PBE0-D3(BJ)//ωB97X-D3(BJ) predicts that the gas-phase dissociative ionization e⁻ + Mo(NCMe)2 → Mo(NCMe) + MeCN⁺ + 2 e⁻ (NCMe: acetonitrile) (remark: not checked against measurements) has an E_th (thermochemical, 0 K) of 13.63 eV.

PBE0-D3(BJ)//ωB97X-D3(BJ) predicts that the gas-phase dissociative electron attachment e⁻ + Sc(iPr)Cl2 → Sc(iPr)Cl + Cl⁻ (remark: not checked against measurements) has an E_th (thermochemical, 0 K) of 1.78 eV.

ωB97M-V//ωB97X-D3(BJ) predicts that the gas-phase ion-pair formation e⁻ + Ti(C5Me5)H3 → TiH3⁻ + C5Me5⁺ + e⁻ (remark: not checked against measurements) has an E_th (thermochemical, 0 K) of 9.43 eV.

B2GP-PLYP-D3(BJ)//ωB97X-D3(BJ) gives the gas-phase dissociative ionization e⁻ + AsMe2(NEtMe) → AsMe2 + NEtMe⁺ (rearranged) + 2 e⁻ (remark: not checked against measurements) an E_th (thermochemical, 0 K) of 7.58 eV.

CCSD(T)//ωB97X-D3(BJ) gives the gas-phase dissociative electron attachment e⁻ + Al(iPr)3 → Al(iPr)2 + iPr⁻ (remark: not checked against measurements) an E_th (thermochemical, 0 K) of 3.28 eV.

CCSD(T)//ωB97X-D3(BJ) predicts that the gas-phase dissociative electron attachment e⁻ + SiMe3(NEtMe) → SiMe2(NEtMe) + CH3⁻ (remark: not checked against measurements) has an E_th (thermochemical, 0 K) of 3.80 eV.

CCSD(T)//ωB97X-D3(BJ) gives the gas-phase dissociative ionization e⁻ + SbCl3(NMe3) → SbCl2(NMe3)⁺ + Cl + 2 e⁻ (remark: not checked against measurements) an E_th (thermochemical, 0 K) of 9.44 eV.

CCSD(T)//ωB97X-D3(BJ) gives the gas-phase ion-pair formation e⁻ + TiH(NHMe)3 → TiH(NHMe)2⁻ + NHMe⁺ (rearranged) + e⁻ (remark: not checked against measurements) an E_th (thermochemical, 0 K) of 9.69 eV.

PBE0-D3(BJ)//ωB97X-D3(BJ) predicts that the gas-phase dissociative ionization e⁻ + NbF5(NMe3) → NbF5⁺ + NMe3 + 2 e⁻ (remark: not checked against measurements) has an E_th (thermochemical, 0 K) of 14.33 eV.

PBE0-D3(BJ)//ωB97X-D3(BJ) predicts that heterolytic Y–iPr cleavage of gas-phase Y(iPr)Cl2 by electron impact, yielding YCl2⁻ and the 2-propyl cation with the electron scattered (remark: not checked against measurements) has an E_th (thermochemical, 0 K) of 8.51 eV.

B2GP-PLYP-D3(BJ)//ωB97X-D3(BJ) predicts that the gas-phase ion-pair formation e⁻ + Mo(NtBu)(NMe2) → Mo(NtBu)⁻ + NMe2⁺ (rearranged) + e⁻ (remark: not checked against measurements; spin-contaminated) has an E_th (thermochemical, 0 K) of 8.78 eV.

PBE0-D3(BJ)//ωB97X-D3(BJ) gives the gas-phase dissociative electron attachment e⁻ + LaCl3(NMe3) → LaCl2(NMe3)⁻ + Cl (remark: not checked against measurements; a ground state's spin is unsure) an E_th (thermochemical, 0 K) of 5.14 eV.

CCSD(T)//ωB97X-D3(BJ) gives the gas-phase dissociative electron attachment e⁻ + GeH3(NHtBu) → GeH3 + NHtBu⁻ (remark: not checked against measurements) an E_th (thermochemical, 0 K) of 2.55 eV.

PBE0-D3(BJ)//ωB97X-D3(BJ) predicts that the gas-phase dissociative ionization e⁻ + Y(NH2)(OEt)2 → Y(NH2)(OEt) + OEt⁺ (rearranged) + 2 e⁻ (remark: not checked against measurements) has an E_th (thermochemical, 0 K) of 10.96 eV.

ωB97M-V//ωB97X-D3(BJ) gives the gas-phase ion-pair formation e⁻ + MnCp(CO)2(PH3) → MnCp(CO)2⁻ + PH3⁺ + e⁻ (remark: not checked against measurements; the double hybrid and the other functionals disagree) an E_th (thermochemical, 0 K) of 10.00 eV.

PBE0-D3(BJ)//ωB97X-D3(BJ) predicts that the gas-phase dissociative electron attachment e⁻ + Y(NH2)(OiPr)2 → Y(OiPr)2 + NH2⁻ (remark: not checked against measurements) has an E_th (thermochemical, 0 K) of 3.31 eV.

B2GP-PLYP-D3(BJ)//ωB97X-D3(BJ) predicts that the gas-phase dissociative electron attachment e⁻ + SiCl3(iPr-amd) → SiCl2(iPr-amd)⁻ (rearranged) + Cl (iPr-amd: N,N'-diisopropylacetamidinato) (remark: not checked against measurements) has an E_th (thermochemical, 0 K) of 2.42 eV.

CCSD(T)//ωB97X-D3(BJ) gives the gas-phase dissociative electron attachment e⁻ + Se(NH2)(NEt2) → Se(NH2)⁻ + NEt2 (remark: not checked against measurements) an E_th (thermochemical, 0 K) of 0.60 eV.

B2GP-PLYP-D3(BJ)//ωB97X-D3(BJ) predicts that the gas-phase ion-pair formation e⁻ + In(NMe2)3 → In(NMe2)2⁻ + NMe2⁺ (rearranged) + e⁻ (remark: not checked against measurements) has an E_th (thermochemical, 0 K) of 6.07 eV.

ωB97M-V//ωB97X-D3(BJ) predicts that the gas-phase dissociative ionization e⁻ + SeMe(OtBu) → Se(OtBu) + CH3⁺ + 2 e⁻ (remark: not checked against measurements) has an E_th (thermochemical, 0 K) of 12.23 eV.

CCSD(T)//ωB97X-D3(BJ) gives the gas-phase DI channel e⁻ + ZnCl(NC4H8) → 2e⁻ + Zn(NC4H8)⁺ + Cl (ligand: pyrrolidino) (remark: not checked against measurements) an E_th (thermochemical, 0 K) of 11.79 eV.

CCSD(T)//ωB97X-D3(BJ) predicts that the gas-phase ion-pair formation e⁻ + AlMe2(OPh) → AlMe2⁺ + OPh⁻ + e⁻ (remark: not checked against measurements) has an E_th (thermochemical, 0 K) of 8.37 eV.

CCSD(T)//ωB97X-D3(BJ) gives the gas-phase ion-pair formation e⁻ + CrO2H(NMe2) → CrO2(NMe2)⁺ + H⁻ + e⁻ (remark: not checked against measurements; some of this molecule's thresholds have a large triples correction) an E_th (thermochemical, 0 K) of 10.91 eV.

B2GP-PLYP-D3(BJ)//ωB97X-D3(BJ) predicts that the gas-phase DEA reaction SeH(NiPr2) + e⁻ → Se(NiPr2)⁻ + H (remark: not checked against measurements) has an E_th (thermochemical, 0 K) of 1.25 eV.